Formula & Symmetry & System & Functional & Result \\
\hline
InZn$_5$Te$_6$ & R3m & H interstitial defect & DFT-r2SCAN & binding energy of one added H atom -0.83 eV; volume that one added H atom takes up 23.0 Å³; change of the cell's net moment with one H atom added 0.00 μB \\
CoMn & Pm-3m & H interstitial defect & DFT-r2SCAN & binding energy of one added H atom 0.05 eV; volume that one added H atom takes up 3.8 Å³; change of the cell's net moment with one H atom added 0.79 μB; net moment lost on adding one H atom -0.79 μB \\
Zr3N2 & R-3c & interstitial H & DFT-r2SCAN & binding energy of one added H atom 0.74 eV; volume that one added H atom takes up 0.2 Å³; change of the cell's net moment with one H atom added 0.00 μB \\
Al$_3$CuLa & P2$_1$/m & H interstitial defect & DFT-r2SCAN & binding energy of one added H atom 0.94 eV; volume that one added H atom takes up -1.3 Å³; change of the cell's net moment with one H atom added 0.00 μB \\